First-principles data

the aqueous cleavage of the Si-Si bond of SiH2(OH)-SiF3 (a cluster model of silicon) by OH⁻, 3 further explicit waters, etchant at 1 mol/L, an alternative to the lowest path found, direct path with no adduct
functional: LC-ωPBE-D3(BJ)/SMD//B3LYP-D4
remark: this method missed its lab check
activation free energy at 25 °C (largest rise from the reactants or any earlier minimum): 54.2 kJ mol⁻¹

reaction Ti(CH3)2(Cp)* → Ti(CH3)2* + (Cp)* on Al-terminated Al3Ti(110)
functional: r2SCAN+rVV10//rev-vdW-DF2
remark: this method puts whole depositions too far uphill; may include the slab's own magnetism
reaction energy for separately adsorbed reactants and products: 0.73 eV

hydroxylated α-Al2O3(0001) with 15.3 bridging OH/nm², after adsorption of 5.8 HF/nm², removal of one surface atom as AlF3(g), 1.37 nm² supercell
functional: RPBE//r2SCAN+rVV10
remark: not checked against measurements; a rebuilt layer, which a real surface needn't reach; an upper bound
lowest-energy removal cost among the sites examined, any ligands taken off the surface: 2.67 eV

entrance-channel complex of the protolysis NbF5(g) + HN(CH3)2(g) → Nb(N(CH3)2)F4(g) + HF(g), multiplicity: singlet
functional: r2SCAN-D4//ωB97X-D3(BJ)
remark: not checked against measurements
enthalpy relative to the separated reactants at 298 K: -131.5 kJ mol⁻¹